DFT results

DFT (PBE) predicts that Ga4NP3 (P3m1) has a ΔE_f of -0.26 eV per atom. PBE+D3(BJ) gives zinc-blende GaP (F-43m) a ΔE_f of -0.39 eV per atom. Experiment gives it a formation enthalpy of -102 kJ/mol, or -0.529 eV/atom (cubic). DFT-LDA gives B1 aluminum nitride a ΔE_f of -1.68 eV per atom. In the lab, AlN (hexagonal, P63mc) shows a formation enthalpy of -318 kJ/mol (298 K). DFT (PBE) gives tantalum(V) oxide (Ta2O5) (Cmmm) a ΔE_f of -2.84 eV per atom. When Ta2O5 (phase not stated) is measured, the formation enthalpy is -489 kcal/mol, or -3.029 eV/atom (298 K).